Calculated properties

r²SCAN run on rhombohedral perovskite LaAlO3, H_i–N_O center, charge 0, C1 symmetry finished: H···O distance from the defect H atom to the nearest acceptor it points toward = 2.02 Å, N–H bond length at the defect = 1.005 Å, net spin magnetic moment = 0 μ_B
HSE06-D3(BJ) on r²SCAN+rVV10 geometries run on parallel bilayer of GaSe-type InS on ZrSe2 sliding from AbC AbbA to AbC BccB stacking, sites lettered from the bottom, anions in capitals, strained to a common lattice (remark: not checked against measurements) finished: change in the vacuum-to-vacuum electric potential difference, top minus bottom = -29.1 mV, out-of-plane 2D switchable polarisation (magnitude of ΔP_z/2) = 0.129 pC/m